[r2SCAN on r2SCAN+rVV10 geometries] adsorbate-free Ru(0001), surface Ru atom (bonded to 9 Ru, and to C of the adsorbate; level with the adsorbate-free surface's top heavy atom; one of 4 alike) beside intact adsorbed PhSH, at a coverage of 0.99/nm² (remark: at best metastable, as a reacted form is lower): ground-state QTAIM charge of Ru = 0.10 e, Bader charge on Ru in the core-hole state, including the charge of the hole = -0.20 e, difference between the highest and lowest initial-state Ru 3d5/2 shifts of like atoms = 0.11 eV